Calculated properties

r2SCAN predicts that an O atom (of a hydroxyl; neighbours Ga at 1.96 Å (which has 4 O), In at 2.23 Å (5 O), Zn at 2.25 Å (4 O); H at 0.969 Å; 0.97 Å from the defect) at interstitial H (charge -1; as a hydroxyl; nearest metals Ga at 2.4 Å, Zn at 2.6 Å, In at 2.6 Å, Ga at 3.0 Å and Ga at 3.1 Å) in low-density non-crystalline InGaZnO<sub>4</sub> (mass density 4.75 g/cm³) (remark: not checked against measurements; a learned potential made the glass; metals trap two of the electrons, and in HSE06 such forms are almost never as stable as charge +1; includes a lasting rearrangement of the glass; without the cell's charged background, about 0.2 eV higher per unit of positive charge; with the core hole its sign may differ) has an initial-state chemical shift of the O 1s binding energy from its mean in the defect-free film of 1.12 eV and an O 1s binding energy shift in the initial-state approximation, relative to the same atom without the defect of 2.09 eV.